Simulation summary

r2SCAN gives a random fcc Au0.917Pt0.083 alloy a mean QTAIM (Bader) charge of Au of 0.01 e and a mean QTAIM (Bader) charge of Pt of -0.11 e.